intermetallic HfZrAl [Ima2, no. 46], neutral Hf_{Zr} center, 24-atom simulation cell, with respect to the elemental phases | PBE (remark: doubtful: it includes the strain energy of another functional's geometry) | energy of formation: 0.02 eV
tetragonal BaO2 [I4/mmm, no. 139], Ca_{Ba} center, sublattice concentration 1/8 | PBEsol | substitution energy: 0.27 eV